Calculations on SiO2 (P3121, trigonal) (α-quartz phase, sheared on the (01-11) plane in the [2-1-10] direction, remaining stresses relaxed to zero) with r²SCAN (remark: the indices depend on the axes' setting, which may be turned 180° about c from the usual one) yield a relative volume change at 1.4% shear strain of 0.0 %, a relative volume change at 3.5% shear strain of 0.0 %, a relative volume change at 7% shear strain of -0.1 %, a relative volume change at 10.5% shear strain of -0.5 %, a relative volume change at 14% shear strain of -1.2 % and a relative volume change at 17.5% shear strain of -2.2 %.